[r2SCAN] monoclinic Ca4LuO(BO3)3 [Cm]: energy of formation = -3.23 eV per atom
[r2SCAN] monoclinic B13N2 [C2/m]: energy of formation = -0.26 eV per atom
[r2SCAN] Ba2LaTaO6 [R-3]: energy of formation = -3.38 eV per atom
[r2SCAN] LiSrBS3 [Pnma]: energy of formation = -1.45 eV per atom
[r2SCAN] cubic Ag3Ge5P6 [I-43m]: energy of formation = -0.05 eV per atom
[r²SCAN+rVV10] CdZnTeSe [R3m]: energy of formation = -0.64 eV per atom
[r2SCAN] pyrite-type RhTe2: energy of formation = -0.43 eV per atom
[r2SCAN] rhombohedral GaAlAsP [R3m]: energy of formation = -0.57 eV per atom
[r²SCAN+rVV10] AgBSe2 [P-1]: energy of formation = -0.06 eV per atom
[r²SCAN+rVV10] Bi3AsTe6 [R3m]: energy of formation = -0.18 eV per atom
[r²SCAN+rVV10] orthorhombic K2MnS2 [Ibam]: energy of formation = -1.35 eV per atom
[r²SCAN+rVV10] monoclinic SbTeSe3 [P21/m]: energy of formation = -0.04 eV per atom